Calculated properties

According to r2SCAN+rVV10, the band of the Hf-O stretch of OH bonded to Hf (mixed with the bend of OH bonded to Hf; the 3rd highest in wavenumber of 3 such; 2 modes per cell) at the reacting site before the step Hf-O-H* + InMe3 → Hf-O-InMe2* + CH4 (earlier: HfCl4 binds at O-H and loses Cl as HCl, then H2O replaces the grafted group's Cl with OH, releasing HCl (three times)) on (101) surface of α-cristobalite SiO₂ with 4.9 Q³ silanols/nm² (slab model with a cell area of 1.6 nm²) (remark: such values missed their lab check in r2SCAN+rVV10) has a harmonic band position averaged over modes with intensities as weights of 546 1/cm and a harmonic vibrational frequency upon H-to-D isotopic substitution of 496 1/cm.